At the r2SCAN+rVV10 level, FrCuPuTe₃ (No. 63) shows a minimum copper–tellurium bond distance d_min of 2.60 angstrom, a minimum plutonium–tellurium bond distance d_min of 3.01 angstrom and a minimum francium–tellurium bond distance d_min of 3.85 angstrom.
According to r2SCAN, ScTiB₄ (No. 71) has a shortest B–B distance of 1.78 angstrom, a minimum scandium–boron bond distance d_min of 2.45 angstrom and a minimum titanium–boron bond distance d_min of 2.45 angstrom.
According to r2SCAN, Pb₂CrO₄(TeO₃) (No. 14) has a minimum chromium–oxygen bond distance d_min of 1.63 angstrom, a minimum tellurium–oxygen bond distance d_min of 1.89 angstrom and a minimum lead–oxygen bond distance d_min of 2.31 angstrom.
At the r2SCAN level, Ba₃CdTi₂O₈ (No. 164) shows a minimum titanium–oxygen bond distance d_min of 1.78 angstrom, a minimum cadmium–oxygen bond distance d_min of 2.28 angstrom and a minimum barium–oxygen bond distance d_min of 2.44 angstrom.
At the r2SCAN level, Ca₂Ir (No. 140) shows a minimum calcium–iridium bond distance d_min of 2.98 angstrom.
According to r2SCAN, HfNbGe (No. 139) has a shortest Nb–Nb distance of 2.72 angstrom and a minimum hafnium–germanium bond distance d_min of 2.76 angstrom.
According to r2SCAN+rVV10, C₂₈H₂₄N₄O₁₄S₆ (No. 2) has a minimum carbon–sulfur bond distance d_min of 1.76 angstrom.
At the r2SCAN level, 9R Cu shows a shortest Cu–Cu distance of 2.53 angstrom.
At the r2SCAN level, ZrCuAu (No. 107) shows a minimum copper–gold bond distance d_min of 2.77 angstrom and a minimum zirconium–gold bond distance d_min of 2.80 angstrom.
According to r2SCAN+rVV10, CsAgGa₂I₈ (No. 147) has a minimum gallium–iodine bond distance d_min of 2.55 angstrom, a minimum silver–iodine bond distance d_min of 3.02 angstrom and a minimum cesium–iodine bond distance d_min of 4.17 angstrom.
At the r2SCAN level, HfTiRh2 (P4/mmm) shows a minimum hafnium–rhodium bond distance d_min of 2.76 angstrom and a minimum titanium–rhodium bond distance d_min of 2.76 angstrom.
At the r2SCAN level, Sr₂NiSn₆ (No. 38) shows a minimum nickel–tin bond distance d_min of 2.54 angstrom, a shortest Sn–Sn distance of 2.85 angstrom and a minimum strontium–tin bond distance d_min of 3.37 angstrom.
According to r2SCAN+rVV10, BaAcSbTe (R3m) has a minimum actinium–antimony bond distance d_min of 3.32 angstrom, a minimum actinium–tellurium bond distance d_min of 3.45 angstrom and a minimum barium–antimony bond distance d_min of 3.49 angstrom.
At the r2SCAN+rVV10 level, Cs2LiCaCl5 (Cmc21) shows a minimum lithium–chlorine bond distance d_min of 2.26 angstrom, a minimum calcium–chlorine bond distance d_min of 2.65 angstrom and a minimum cesium–chlorine bond distance d_min of 3.33 angstrom.
According to r2SCAN, Ra₂(NO₃)(OH)₃ (No. 189) has a minimum hydrogen–oxygen bond distance d_min of 0.97 angstrom, a minimum nitrogen–oxygen bond distance d_min of 1.25 angstrom and a minimum radium–oxygen bond distance d_min of 2.87 angstrom.
At the r2SCAN level, LaYO2(CN2) (P3m1) shows a minimum carbon–nitrogen bond distance d_min of 1.23 angstrom, a minimum yttrium–oxygen bond distance d_min of 2.25 angstrom and a minimum lanthanum–oxygen bond distance d_min of 2.34 angstrom.